Crystal; System; Theory; Remark; Result
Σ5 (210)[001] symmetric tilt grain boundary in L12 Al3Sc; uniaxial strain along the GB normal at 0 K with no lateral strain, 56-site bicrystal supercell, shortest dimension 4.1 Å, 13 Å between GBs, E_cut = 450 eV, zero strain at the clean bicrystal length, positive in tension; RPBE; -; "normal stress (at 0% strain) 0.1 GPa; normal stress (at 3% strain) 2.9 GPa; normal stress (at 6% strain) 5.3 GPa; normal stress (at 9% strain) 7.6 GPa; normal stress (at 12% strain) 9.5 GPa; normal stress (at 15% strain) 10.9 GPa"
Σ9 (221)[11̄0] symmetric tilt grain boundary in face-centred cubic Cu with Pb replacing Cu at the boundary; boundary area 0.39 nm² per lead atom, laterally clamped tension normal to the boundary at 0 K, bicrystal with 80 sites, least width 5.1 Å, boundary spacing 12 Å, clean bicrystal length as gauge length, tension counted positive; RPBE; -; "normal stress (at 13.5% strain) 7.8 GPa; normal stress (at 15% strain) 6.9 GPa"
interstitial N at the Σ5 (310)[001] symmetric tilt grain boundary in bcc Mo; boundary area 0.31 nm² per nitrogen atom, laterally clamped tension normal to the boundary at 0 K, bicrystal with 52 sites, least width 5.2 Å, boundary spacing 13 Å, clean bicrystal length as gauge length, tension counted positive; DFT-PBEsol; "not fully relaxed; a rearranged structure's, as it has already given way in part"; "normal stress (at 15% strain) 19.2 GPa; normal stress (at 18% strain) 18.1 GPa; normal stress (at 21% strain) 18.4 GPa"
Σ5 (310)[001] symmetric tilt grain boundary in CsCl-type NiAl; uniaxial strain along the GB normal at 0 K with no lateral strain, 112-site bicrystal supercell, shortest dimension 5.7 Å, 13 Å between GBs, E_cut = 450 eV, zero strain at the clean bicrystal length, positive in tension; RPBE; -; "normal stress (at 15.75% strain) 12.3 GPa; normal stress (at 16.5% strain) 12.8 GPa"
Ni substituting for W at the Σ7 (321)[-111] symmetric tilt grain boundary in bcc W; one Ni atom per 0.38 nm² of boundary, pulled along its normal at 0 K with the lateral lattice held, 60-site bicrystal 5.5 Å across at its narrowest with boundaries 13 Å apart, strain counted from the clean bicrystal's length, tension positive; DFT-PBEsol; not fully relaxed; "normal stress (at 15% strain) 19.0 GPa; normal stress (at 18% strain) 20.5 GPa"
perfect crystal of fluorite NiSi2; stretched perpendicular to the (113) plane at 0 K, zero lateral and shear strain, smallest unit cell, which cannot slip, positive values tensile; RPBE; -; "normal stress (at 18% strain) 19.8 GPa; normal stress (at 21% strain) 20.8 GPa; normal stress (at 24% strain) 21.0 GPa; normal stress (at 24.75% strain) 20.8 GPa; normal stress (at 25.5% strain) 20.8 GPa; normal stress (at 27% strain) 20.3 GPa"
symmetric tilt grain boundary (303̄1)[12̄10] in hexagonal close-packed ruthenium; uniaxial strain along the GB normal at 0 K with no lateral strain, 60-site bicrystal supercell, shortest dimension 2.7 Å, 12 Å between GBs, E_cut = 450 eV, zero strain at the clean bicrystal length, positive in tension; DFT-PBEsol; "a lower structure of the boundary may exist; the cell's two boundaries interact; not fully relaxed"; "normal stress (at 15.75% strain) 21.9 GPa; normal stress (at 16.5% strain) 22.1 GPa; normal stress (at 18% strain) 21.4 GPa"
a perfect crystal of fluorite CoSi2; pulled normal to (111) at 0 K with the lateral lattice held and no shear, in its smallest cell, which allows no slip, tension positive; DFT-r2SCAN; -; "normal stress (at 36% strain) 39.6 GPa; normal stress (at 39% strain) 39.7 GPa; normal stress (at 39.75% strain) 39.7 GPa; normal stress (at 40.5% strain) 39.5 GPa; normal stress (at 42% strain) 39.3 GPa; normal stress (at 45% strain) 38.7 GPa"
fcc Al with Cd in place of Al at its Σ7 (321)[1̄11] symmetric tilt grain boundary; boundary area 0.30 nm² per cadmium atom, laterally clamped tension normal to the boundary at 0 K, bicrystal with 52 sites, least width 4.9 Å, boundary spacing 14 Å, clean bicrystal length as gauge length, tension counted positive; DFT-r2SCAN; not fully relaxed; "normal stress (at 15% strain) 4.8 GPa; normal stress (at 24% strain) 4.1 GPa"
a perfect crystal of fcc Ir; pulled normal to (210) at 0 K with the lateral lattice held and no shear, in its smallest cell, which allows no slip, tension positive; DFT-PBEsol; -; "normal stress (at 31.5% strain) 50.7 GPa; normal stress (at 33% strain) 50.6 GPa; normal stress (at 36% strain) 50.5 GPa; normal stress (at 39% strain) 50.3 GPa"